DFT results

With r²SCAN, we obtain for HfTaCAs in P-3m1 (remark: metallic, and in good metals electrons carry most of the heat) a ratio of bulk to shear moduli (K/G) of 1.48, a longitudinal wave velocity of 5.61 km s⁻¹, a transverse sound velocity of 3.34 km s⁻¹, a mean sound velocity v_m of 3.70 km s⁻¹, a characteristic Debye temperature Θ of 448 K and a κ_L,min of 1.1 W/m·K.
With r²SCAN, we obtain for HfZr3As4 in P3m1 (remark: metallic, and in good metals electrons carry most of the heat) a ratio of bulk to shear moduli (K/G) of 1.80, a longitudinal wave velocity of 5.39 km s⁻¹, a transverse sound velocity of 3.04 km s⁻¹, a mean sound velocity v_m of 3.38 km s⁻¹, a characteristic Debye temperature Θ of 369 K and a κ_L,min of 0.86 W/m·K.
With r²SCAN, we obtain for Ba5Al2Ge7 in C2/m (remark: metallic, and in good metals electrons carry most of the heat) a ratio of bulk to shear moduli (K/G) of 1.47, a longitudinal wave velocity of 3.92 km s⁻¹, a transverse sound velocity of 2.34 km s⁻¹, a mean sound velocity v_m of 2.59 km s⁻¹, a characteristic Debye temperature Θ of 251 K and a κ_L,min of 0.51 W/m·K.
Calculations on Ba3Nb2O5S2 in I4/mmm with r²SCAN (remark: metallic, and in good metals electrons carry most of the heat) yield a ratio of bulk to shear moduli (K/G) of 1.71, a longitudinal wave velocity of 5.54 km s⁻¹, a transverse sound velocity of 3.18 km s⁻¹, a mean sound velocity v_m of 3.53 km s⁻¹, a characteristic Debye temperature Θ of 405 K and a κ_L,min of 0.98 W/m·K.
Calculations on La3Ru2 in R-3c with r²SCAN (remark: metallic, and in good metals electrons carry most of the heat) yield a ratio of bulk to shear moduli (K/G) of 3.09, a longitudinal wave velocity of 2.89 km s⁻¹, a transverse sound velocity of 1.37 km s⁻¹, a mean sound velocity v_m of 1.54 km s⁻¹, a characteristic Debye temperature Θ of 150 K and a κ_L,min of 0.34 W/m·K.
With r²SCAN, we obtain for LiMgPdSn-type CoCrFeGa (remark: metallic, and in good metals electrons carry most of the heat) a ratio of bulk to shear moduli (K/G) of 1.56, a longitudinal wave velocity of 5.49 km s⁻¹, a transverse sound velocity of 3.23 km s⁻¹, a mean sound velocity v_m of 3.58 km s⁻¹, a characteristic Debye temperature Θ of 465 K and a κ_L,min of 1.3 W/m·K.
Calculations on AlBaGa in P4/nmm with r²SCAN (remark: metallic, and in good metals electrons carry most of the heat) yield a ratio of bulk to shear moduli (K/G) of 1.18, a longitudinal wave velocity of 3.51 km s⁻¹, a transverse sound velocity of 2.21 km s⁻¹, a mean sound velocity v_m of 2.43 km s⁻¹, a characteristic Debye temperature Θ of 239 K and a κ_L,min of 0.48 W/m·K.
With r²SCAN, we obtain for GaMg₄Sn₃ in P4/mmm (remark: metallic, and in good metals electrons carry most of the heat) a ratio of bulk to shear moduli (K/G) of 3.89, a longitudinal wave velocity of 3.76 km s⁻¹, a transverse sound velocity of 1.65 km s⁻¹, a mean sound velocity v_m of 1.86 km s⁻¹, a characteristic Debye temperature Θ of 197 K and a κ_L,min of 0.50 W/m·K.